Computed values

Q: What does optB88-vdW//rev-vdW-DF2 give for the reaction CH3NH* → CH3N* + H* on Si/Ti-terminated Ti5Si3(0001) (remark: not checked against measurements; the program warned about an electronic state)?
A: The reaction energy with each species adsorbed separately is -1.88 eV.

Task: estimate the r2SCAN ΔSCF on r2SCAN+rVV10 geometries result for an F atom (bonded to 2 Al of the surface) of reacted SF4 (split into S (on Al and Ni), 2 × F (on Al and Ni) and 2 × F (on Al)) on bare (110) face of NiAl (surface concentration Γ = 1.08 nm⁻²) (remark: not checked against measurements; other products may be lower).
Answer: F 1s XPS chemical shift (work function of the adsorbate-free surface added) from the average of the chemically distinct F atoms bonded to S in gas-phase SF4 -4.14 eV, initial-state part of the F 1s shift (relative to F bonded to S in gaseous SF4, the mean over its unlike such atoms, after adding the adsorbate-free surface's work function) -1.04 eV and final-state (screening) part of the F 1s shift (relative to F bonded to S in gaseous SF4, the mean over its unlike such atoms, after adding the adsorbate-free surface's work function) -3.10 eV

Q: What does DFT-LDA give for monoclinic (P21/c) ZrO2 with Gd on 3.12% of the cation sites, Sc on 3.12% of the cation sites and compensating vacancies on 1.56% of the O sites (stress-free, one quasi-random Zr30GdScO63 cell) (remark: not checked against measurements)?
A: The energy relative to the polar orthorhombic Pca2_1 phase is -34.2 meV per formula unit.

Task: estimate the r2SCAN-D4//PBE0-D3(BJ) result for the gas-phase reaction Zr(NMe2)3(OCH2CF3) → Zr(NMe2)3 + OCH2CF3 (remark: not checked against measurements).
Answer: bond dissociation enthalpy at 298 K 476.6 kJ/mol

Task: estimate the DD-PBE0 on HSE06 geometries result for an Al vacancy in θ-aluminium oxide (space group C2/m) (charge +1, spin 1, on the Al site with 4 O at a mean 1.77 Å, about C1 symmetry, nucleus: O with 4 Al at 1.81 to 2.03 Å, 2.65 Å from the atom with the most spin) (remark: the state is in doubt).
Answer: isotropic hyperfine parameter a for ¹⁷O -3.47 MHz, anisotropic ¹⁷O hyperfine coupling constant b (A∥ = a + 2b) -2.34 MHz, ¹⁷O quadrupolar coupling constant C_Q -1.11 MHz and integrated spin magnetization in the atom's Voronoi volume 0.024 electrons

Q: What does r²SCAN give for an O atom (bonded to 1 In, 1 Ga and 1 Zn; 2.58 Å from the defect) at interstitial H (charge -1; as H on metal; nearest metals Zn at 1.6 Å, Ga at 1.8 Å, Ga at 2.7 Å, In at 3.1 Å and Ga at 3.3 Å) in am-InGaZnO4 (remark: not checked against measurements; a learned potential made the glass; usually not the lowest form at this charge; without the cell's charged background, about 0.2 eV higher per unit of positive charge; with the core hole its sign may differ)?
A: The O 1s BE shift (initial state only) vs. mean O BE of the defect-free film is 0.03 eV and the ΔE_B(O 1s, initial state) with respect to the same site in the defect-free cell is -0.26 eV.

Q: What does transition-state theory on r2SCAN+rVV10 give for (cyclopentadienyl)tris(dimethylamido)hafnium adsorbed on a full inhibitor layer of ethanol (bound by EtOH → C2H5O* + ½ H2; 5.7 per nm²), less one molecule per cell, on bare Ru(0001) slab (lateral cell area 1.57 nm², under 10 Pa of gas) (remark: not checked against measurements; with estimated vibrations)?
A: The log₁₀ of the equilibrium fractional surface coverage of the undissociated molecule at 250 °C, reactions excluded is -9.4.

Q: What does rev-vdW-DF2 give for the NHNH adsorbate on Mo(110) (remark: this method missed its lab check on binding energies)?
A: The Gibbs adsorption energy within the harmonic approximation at 200 °C and 10 Pa is -2.41 eV, the Gibbs adsorption energy within the harmonic approximation at 300 °C and 10 Pa is -2.15 eV and the Gibbs adsorption energy within the harmonic approximation at 400 °C and 10 Pa is -1.89 eV.

Task: estimate the HSE result for amorphous In-Ga-Zn oxide (In:Ga:Zn = 10:1:1) (remark: a learned potential made the glass; not checked against measurements).
Answer: electron effective mass (mean) 0.224 mₑ

Task: estimate the r2SCAN-D4//ωB97X-D3(BJ) result for dissociative ionization of gaseous SOF into SF + O⁺ + 2 e⁻ by electron impact (remark: not checked against measurements).
Answer: E_th (thermochemical, 0 K) 19.30 eV

Q: What does rev-vdW-DF2//r2SCAN+rVV10 give for the reaction [C5H7O2]* + WF6 → F* + [C5H7O2]WF5* at a full inhibitor layer of acetylacetone (enol) (bound by Hacac → C5H7O2* + ½ H2; 3.4 per nm²), less one molecule per cell, on bare (100) face of TiN (supercell area of 1.78 nm²) (remark: not checked against measurements; from a constrained structure, not a true saddle)?
A: The transition-state energy relative to the separated reactants is -0.12 eV.

Task: estimate the r2SCAN ΔSCF on r2SCAN+rVV10 geometries result for an F atom (bonded to C; one of 5 alike) of intact adsorbed hexafluoroacetylacetone (enol) on hydroxylated monoclinic HfO2(-111), with 2.3 terminal OH and 2.3 bridging OH per nm² (coverage 0.76 per nm²) (remark: its lab check passed, but had no case like this; at best metastable, as a reacted form is lower; a bond of the surface opens).
Answer: F 1s XPS binding energy referred to the vacuum level of the surface before adsorption and calibrated to a single measured peak 693.55 eV

Q: What does ωB97M-V/C-PCM//B3LYP-D4 with no outer waters and a literature proton hydration energy give for H⁺ release from aqueous [Zn(C2H4NO2)(H2O)4]⁺ to form dissolved [Zn(C2H4NO2)(OH)(H2O)3] (ligand, in any protonation state: glycinate) (remark: the same calculation in ωB97M-V/SMD missed its lab check)?
A: The negative base-10 logarithm of the acid dissociation constant at 25 °C is 9.2.

Task: estimate the r2SCAN with semicore states result for an O atom (bonded to 3 In at 2.06 to 2.17 Å) in amorphous In-Ga-Zn oxide (In:Ga:Zn = 3:1:1) (defect-free, quenched sample 1) (remark: such values missed their lab check; a learned potential made the glass).
Answer: ¹⁷O C_Q 6.23 MHz

Task: estimate the DFT-LDA result for a (001) MgO/BeO superlattice in the rock-salt structure ((m, n) = (1, 1) cation planes, stress σ = 0, SG P21, a_pc ≤ b_pc) (remark: the same calculation in r2SCAN+rVV10 missed its lab check; the rock-salt cell is probably only metastable).
Answer: a-axis soft-mode frequency 324 cm^-1, soft-mode frequency along the b axis 235 cm^-1, soft-mode frequency (E ∥ c) 419 cm^-1, relative weight of the soft mode in the phonon part of the permittivity (E ∥ a) 0.16, fractional soft-mode contribution to ε_ion along b 0.12 and soft-mode dielectric strength normalised to the sum over all polar phonons (E ∥ c) 0.47

Q: What does scalar-relativistic MP2 give for an isolated neutral Na–Bi atom pair (state: lowest found, energy reference: free atoms) (remark: not checked against measurements; less sure, as one determinant describes the pair poorly)?
A: The interaction energy at a separation of 0.8 Å is 298.6 eV.

Q: What does transition-state theory on r2SCAN+rVV10 give for the reaction Si-F + HF → Si-F + HF of one molecule with one Si-F bond in F-doped silicon oxide (SiOF) with 7 at.% F (amorphous Si36F8O68 model) (one 1.58 Å bond sampled as typical, leaving F initially bonded to 1 Si, attacked Si lying 1.58 Å from its F neighbour and 1.60, 1.60 and 1.61 Å from its three O neighbours) (remark: not checked against measurements; the glass is a bond-switching model; no tunnelling or back reaction)?
A: The log10(A/s⁻¹) at 25 °C (ZPE term included in A) is 13.5, the log10 of the first-order rate constant in s⁻¹ at 400 °C for a molecule adjacent to the bond is 1.1, the log10(r/s⁻¹) for the per-bond rate r at 400 °C and an equilibrium gas pressure of 1 bar is -2.8, the log10(A/s⁻¹) at 400 °C (ZPE term included in A) is 12.7, the log10 of the first-order rate constant in s⁻¹ at 900 °C for a molecule adjacent to the bond is 5.8 and the log10(r/s⁻¹) for the per-bond rate r at 900 °C and an equilibrium gas pressure of 1 bar is 0.8.

Q: What does transition-state theory on HSE06-D3(BJ)//r2SCAN+rVV10 with a ωB97M-V cluster correction give for the etch step (*O)SiF3 + HF(g) + HF(g) → *OH + HF(g) + SiF4(g) (HF breaking the last Si-O back bond, with a second HF as the proton's relay; once the site has reacted with 2 HF) on α-cristobalite SiO2(101) with a surface fluorine density of 4.9 nm⁻² (in-plane cell area of 1.63 nm²) (remark: r2SCAN+rVV10 missed its lab check on barriers; a lower adsorbed state, with the proton already passed, may exist)?
A: The log10 k (k in s⁻¹, reaction from the adsorbed state, 25 °C) is -10.4, the log10 k (k in s⁻¹, reaction from the adsorbed state, 250 °C) is -0.9 and the log10 k (k in s⁻¹, reaction from the adsorbed state, 600 °C) is 4.1.

Q: What does ωB97M-V//ωB97X-D3(BJ) give for I-atom loss on electron ionization of gaseous FeI2 (products: FeI⁺ + I + 2 e⁻) (remark: not checked against measurements; includes a large, rough spin-orbit shift)?
A: The E_th (thermochemical, 0 K) is 10.94 eV.

Task: estimate the r2SCAN+rVV10 result for Br-adsorbed NiSi(010) (7.1 atoms/nm² on the bare surface, Pnma setting with b shortest) (cell area 1.13 nm²) (remark: a rebuilt layer, which a real surface needn't reach; the starting surface has a lower form).
Answer: work function (WF) 5.13 eV and ΔΦ relative to the unmodified surface 0.34 eV

Q: What does DFT-LDA give for ZrO2 in the antipolar orthorhombic Pbca structure with a non-compensated O vacancy content of 6.25% (per O site) (fully relaxed Zr32O60 supercell) (remark: not checked against measurements)?
A: The smallest of the three pseudocubic lattice parameters is 4.980 angstrom, the b_pc (a_pc ≤ b_pc ≤ c_pc) is 4.990 angstrom and the largest of the three pseudocubic cell lengths is 5.214 angstrom.

Task: estimate the r2SCAN + Boltzmann transport with a constant relaxation time result for V3B4 (space group Immm) (r2SCAN-optimized geometry with lattice parameters a < b < c) (remark: this method missed its lab check on Hall coefficients for a constant mean free path).
Answer: ordinary Hall coefficient R_0 at 295 K in a weak field parallel to a (negative for electron-like carriers) -3.65 ×10⁻¹⁰ m³/C, weak-field ordinary Hall coefficient at 295 K with the magnetic field along the b axis -0.963 ×10⁻¹⁰ m³/C, R_H (ordinary, B → 0, B ∥ c, T = 295 K, negative if electron-like) -1.57 ×10⁻¹⁰ m³/C and orientation-averaged normal Hall coefficient at 295 K (low field, negative for n-type conduction) -2.06 ×10⁻¹⁰ m³/C

Task: estimate the HSE06 on r2SCAN+rVV10 geometries result for polar orthorhombic (Pca21) ZrO2 with Ge on 6.25% of the cation sites (clamped to the polar phase's (111) plane at +2% biaxial strain, in its own lowest orientation, one quasi-random Zr30Ge2O64 cell) (remark: not checked against measurements; the polar phase is strongly distorted; the best-oriented polar phase is strongly distorted).
Answer: HOMO energy relative to the polar Pca2_1 film, anion-aligned 0.00 eV and conduction-band offset relative to the polar Pca21 film (anion-aligned) 0.00 eV

Task: estimate the BEEF-vdW on rev-vdW-DF2 geometries result for an ordered monolayer of the phosphonic acid C18H39O3P (R-PO(OH)2 → RPO3H* + H*, R = octadecyl, H* on a surface anion) on bare rutile SnO2(110) (remark: not checked against measurements; sensitive to the slab's thickness; a small difference, which magnifies errors; at one density or more, a proton has passed between the heads, so the equation gives their average form; at one density or more, protons moved, so the layer isn't quite the equation's product).
Answer: energy change per molecule added on taking the packing density from 2.33 to 3.11 per nm² (negative if energy is released) -2.8 eV